Within r2SCAN, Co<sub>2</sub>TiGa in Fm-3m, #225 is found to have a F<sub>vib</sub>(50 K) of 40 meV/atom, a F<sub>vib</sub>(100 K) of 39 meV/atom, a F<sub>vib</sub>(200 K) of 27 meV/atom, a F<sub>vib</sub>(298 K) of 4 meV/atom, a F<sub>vib</sub>(600 K) of -105 meV/atom and a F<sub>vib</sub>(1000 K) of -310 meV/atom.
SrAg<sub>2</sub>Si<sub>2</sub> in I4/mmm, #139 was studied in r2SCAN, where its F<sub>vib</sub>(50 K) equals 30 meV/atom, its F<sub>vib</sub>(100 K) equals 25 meV/atom, its F<sub>vib</sub>(200 K) equals 4 meV/atom, its F<sub>vib</sub>(298 K) equals -28 meV/atom, its F<sub>vib</sub>(600 K) equals -169 meV/atom and its F<sub>vib</sub>(1000 K) equals -414 meV/atom.
Cs<sub>2</sub>IrTe<sub>3</sub>O<sub>12</sub> in C2/m, #12 was studied in r2SCAN, where its F<sub>vib</sub>(50 K) equals 65 meV/atom, its F<sub>vib</sub>(100 K) equals 63 meV/atom, its F<sub>vib</sub>(200 K) equals 51 meV/atom, its F<sub>vib</sub>(298 K) equals 32 meV/atom, its F<sub>vib</sub>(600 K) equals -62 meV/atom and its F<sub>vib</sub>(1000 K) equals -241 meV/atom.
Within r2SCAN+rVV10, LiTlHPO<sub>3</sub> in C2, #5 is found to have a F<sub>vib</sub>(50 K) of 101 meV/atom, a F<sub>vib</sub>(100 K) of 98 meV/atom, a F<sub>vib</sub>(200 K) of 85 meV/atom, a F<sub>vib</sub>(298 K) of 65 meV/atom, a F<sub>vib</sub>(600 K) of -25 meV/atom and a F<sub>vib</sub>(1000 K) of -193 meV/atom.
Sr<sub>3</sub>MgPtO<sub>6</sub> in R-3c, #167 was studied in r2SCAN, where its F<sub>vib</sub>(50 K) equals 57 meV/atom, its F<sub>vib</sub>(100 K) equals 55 meV/atom, its F<sub>vib</sub>(200 K) equals 44 meV/atom, its F<sub>vib</sub>(298 K) equals 25 meV/atom, its F<sub>vib</sub>(600 K) equals -70 meV/atom and its F<sub>vib</sub>(1000 K) equals -254 meV/atom.
MgNiPt<sub>2</sub>O<sub>6</sub> in Cmmm, #65 was studied in r2SCAN+U, where its F<sub>vib</sub>(50 K) equals 77 meV/atom, its F<sub>vib</sub>(100 K) equals 76 meV/atom, its F<sub>vib</sub>(200 K) equals 70 meV/atom, its F<sub>vib</sub>(298 K) equals 57 meV/atom, its F<sub>vib</sub>(600 K) equals -17 meV/atom and its F<sub>vib</sub>(1000 K) equals -170 meV/atom.
Within r2SCAN+U, Ba<sub>2</sub>NdMoO<sub>6</sub> in P-1, #2 is found to have a F<sub>vib</sub>(50 K) of 49 meV/atom, a F<sub>vib</sub>(100 K) of 46 meV/atom, a F<sub>vib</sub>(200 K) of 31 meV/atom, a F<sub>vib</sub>(298 K) of 7 meV/atom, a F<sub>vib</sub>(600 K) of -105 meV/atom and a F<sub>vib</sub>(1000 K) of -311 meV/atom.
cobalt carbodiimide (CoCN<sub>2</sub>) in P6<sub>3</sub>/mmc, #194 was studied in r2SCAN, where its F<sub>vib</sub>(50 K) equals 103 meV/atom, its F<sub>vib</sub>(100 K) equals 101 meV/atom, its F<sub>vib</sub>(200 K) equals 94 meV/atom, its F<sub>vib</sub>(298 K) equals 80 meV/atom, its F<sub>vib</sub>(600 K) equals 5 meV/atom and its F<sub>vib</sub>(1000 K) equals -144 meV/atom.
Hf<sub>2</sub>N<sub>2</sub>S in Immm, #71 was studied in r2SCAN, where its F<sub>vib</sub>(50 K) equals 61 meV/atom, its F<sub>vib</sub>(100 K) equals 59 meV/atom, its F<sub>vib</sub>(200 K) equals 46 meV/atom, its F<sub>vib</sub>(298 K) equals 27 meV/atom, its F<sub>vib</sub>(600 K) equals -72 meV/atom and its F<sub>vib</sub>(1000 K) equals -257 meV/atom.
LaMnN<sub>2</sub> in Pmmn, #59 was studied in r2SCAN, where its F<sub>vib</sub>(50 K) equals 55 meV/atom, its F<sub>vib</sub>(100 K) equals 54 meV/atom, its F<sub>vib</sub>(200 K) equals 43 meV/atom, its F<sub>vib</sub>(298 K) equals 24 meV/atom, its F<sub>vib</sub>(600 K) equals -73 meV/atom and its F<sub>vib</sub>(1000 K) equals -258 meV/atom.
Cu<sub>2</sub>ZnSnSe<sub>3</sub>S in Cm, #8 was studied in r2SCAN, where its F<sub>vib</sub>(50 K) equals 28 meV/atom, its F<sub>vib</sub>(100 K) equals 23 meV/atom, its F<sub>vib</sub>(200 K) equals 1 meV/atom, its F<sub>vib</sub>(298 K) equals -32 meV/atom, its F<sub>vib</sub>(600 K) equals -176 meV/atom and its F<sub>vib</sub>(1000 K) equals -427 meV/atom.
zinc cyanamide (ZnCN<sub>2</sub>) in R-3m, #166 was studied in r2SCAN, where its F<sub>vib</sub>(50 K) equals 101 meV/atom, its F<sub>vib</sub>(100 K) equals 99 meV/atom, its F<sub>vib</sub>(200 K) equals 91 meV/atom, its F<sub>vib</sub>(298 K) equals 75 meV/atom, its F<sub>vib</sub>(600 K) equals -6 meV/atom and its F<sub>vib</sub>(1000 K) equals -163 meV/atom.